First-principles data

compound; system; functional; remark; shortest bond length Si-Ni [Å]; longest bond length Si-Ni [Å]; bond length Si-Si [Å]; bond length Si-N (to the adsorbate) [Å]
bare NiSi(010), in the setting Pnma, whose b is the shortest axis; "surface Si atom (bonded to 4 Ni and Si, and to N of the adsorbate; level with the adsorbate-free surface's top heavy atom) beside intact adsorbed pyridine, coverage 0.89 per nm²"; r2SCAN+rVV10; "the thin slab distorts; the surface is metastable, as it has a lower form"; 2.23; 2.49; 2.51; 1.83